Calculations on La5Ga in C2/m with r²SCAN yield an incompressibility of 28 GPa.

Calculations on a dilute Ag solute in Ti<sub>2</sub>Rh<sub>5</sub>Al in Pbam, #55 with r²SCAN yield an enthalpy of dissolution per Ag atom of 0.65 eV, an enthalpy of solution of Ag at saturation of 0.65 eV and an Ag-induced volume change per dopant atom of 3.3 Å3.

With HSE, we obtain for NpTi<sub>2</sub>O<sub>6</sub> in C2/m, #12 a calculated energy band gap of 3.43 eV.

Calculations on the (001) surface of LuSb15Br48 in Cm with r²SCAN+rVV10 yield a surface energy σ of 0.14 J m⁻².

Calculations on Ta<sub>53</sub>Sn in Pm-3m, #221 (nonmagnetic calculation) with r²SCAN yield a mass density of 16.49 g/cm³, an atomization energy per atom of 7.87 eV per atom and a density of states at the Fermi level of 1.179 per eV per atom.

Calculations on kotulskite (palladium monotelluride) in P6<sub>3</sub>/mmc, #194 with GGA-PBEsol yield a net magnetic moment μ of 0.00 μ_B/atom.

With r²SCAN+U, we obtain for CoMnO<sub>3</sub> in R-3, #148 a maximum magnetic moment on an individual atom of 2.58 μB, a magnetisation μ<sub>0M</sub> of 0.00 T and an energy of the lowest non-ferromagnetic order relative to the ferromagnetic state of -52 meV per magnetic atom. When it is measured, the saturation magnetisation is 0.161 T (ilmenite, 298 K).

Calculations on nickel on the copper site in KCu<sub>2</sub>VS<sub>4</sub> in Ama2, #40 with r²SCAN, against HSE06's band edges yield a depth of the donor charge transition level from the CBM of 1.60 eV, a depth of the defect's deepest level from the nearer band edge of 0.80 eV, an energy of the defect's acceptor level (E<sub>VBM</sub> = 0) of 1.31 eV, a classical capture barrier height in the configuration coordinate diagram of 1.00 eV and an E<sub>peak</sub> of the acceptor emission of 1.04 eV.

Calculations on TmCoGe in Pnma with r²SCAN (remark: 4f moments left out) yield a maximum magnetic moment on an individual atom of 1.17 μB, a magnetisation μ<sub>0M</sub> of 0.00 T, an abs(P(E<sub>F</sub>)) of 0.00 % and an energy of the lowest non-ferromagnetic order relative to the ferromagnetic state of -63 meV per magnetic atom.

With GGA-PBEsol, we obtain for Ti<sub>2</sub>AuBe<sub>2</sub> (201) in P4/mbm, #127 a workfunction of 4.43 eV.

With r²SCAN, we obtain for AgCdGaSe<sub>3</sub> (110) in I-42d, #122 an IP of 5.91 eV.

With r²SCAN+rVV10, we obtain for Ni<sub>8</sub>Si<sub>2</sub>As in C2/m, #12 an elongation of the equilibrium morphology of 1, a Wulff shape flatness of 1.047, a percentage area of the main crystallographic form in the equilibrium habit of 23 %, a weighted surface energy γ̄ (Wulff shape) of 2.13 J m⁻², a formation energy of a 5 nm nanoparticle of -0.163 eV per atom and a sphericity Ψ of the equilibrium particle shape of 0.95.

With r²SCAN, we obtain for the (212) surface of ErPt2Cu in P4/mmm a surface energy σ of 1.60 J m⁻².

Calculations on a neutral calcium-site vacancy in CaAg<sub>2</sub>Al<sub>3</sub> in P6/mmm, #191 with GGA-PBEsol yield a total magnetic moment difference (cell with one vacancy minus perfect cell) of 0.00 μB.

With r²SCAN, we obtain for Ti<sub>2</sub>MoCu in P4/mmm, #123 a heat of formation of -0.13 eV per atom.

Calculations on CuInTeS in Cc, #9 with HSE06+D3 yield a heat of formation of -0.45 eV per atom.

Calculations on Sr<sub>16</sub>Cu<sub>7</sub>MoO<sub>28</sub> in P1, #1 with r²SCAN+U yield an incompressibility of 95 GPa.

Calculations on the (11-21) surface of LiAl5 in P6/mmm with r²SCAN+rVV10 yield a workfunction of 4.16 eV.

With HSE, we obtain for La4Zn3O9 in Pnma a calculated direct band gap of 3.43 eV.

With HSE, we obtain for Cu<sub>2</sub>InGaO<sub>4</sub> in P-3m1, #164 a heat of formation of -1.27 eV per atom.

With r²SCAN+rVV10, we obtain for Ba<sub>4</sub>Sr<sub>3</sub>Zn in P4/mmm, #123 a calculated energy band gap of 0.00 eV.

With G0W0 from r²SCAN, we obtain for MgBe<sub>2</sub>Se<sub>3</sub> in Cmc2<sub>1</sub>, #36 (against: water) a calculated E<sub>g</sub>^QP (G₀W₀) of 5.19 eV.

Calculations on La<sub>2</sub>Pd<sub>3</sub>Cd (013) in Pnma, #62 with r²SCAN yield a surface energy σ of 1.05 J m⁻².

With RPBE, we obtain for the (0001) surface of La2Ni3Ge in R-3m (slab: large) an E<sub>ad</sub> of S using RPBE of -2.42 eV.